Simulation summary

With r2SCAN, we obtain for hexagonal As1 Pd6 Si2 (space group P6̄2m) a calculated band gap of 0.00 eV.
With r2SCAN, we obtain for orthorhombic Tm₃AlO₆ (thulium aluminum oxide) (space group Cmc2₁) a clamped-ion permittivity ε∞ computed with the r2SCAN functional of 3.66.
Calculations on monoclinic As23 Gd1 Se24 Te12 (space group Cm) with r2SCAN+rVV10 yield a modulus of rigidity of 19 GPa and a Young's modulus of 46 GPa.
With HSE06, we obtain for monoclinic cesium metatantalate (CsTaO₃) (space group P2₁/c) a calculated minimum direct band gap of 5.90 eV.
Calculations on rhombohedral YHf₃TiRu₅ intermetallic (space group R3m) with r2SCAN yield a ρ_calc of 11.58 g/cm^3, a formation energy ΔEcp relative to the most competing phases of 51 meV/atom, a cohesion energy of 6.65 eV per atom and a N(EF) of 0.25 per eV per atom.
Calculations on Ag2CuAsO4 (space group P1) with r2SCAN yield a modulus of rigidity of 21 GPa and a Young's modulus of 57 GPa.
Calculations on Rb8PdI6 (space group Pm-3m) with HSE06 yield a calculated minimum direct band gap of 1.71 eV and a calculated Eg (with SOC) of 1.23 eV.
With the study of a defect (r2SCAN+rVV10, against HSE06's band edges), we obtain for P on S's site in CdBeS2 (space group P41212) a defect formation energy at mid-gap under the most favorable growth conditions of 0.98 eV.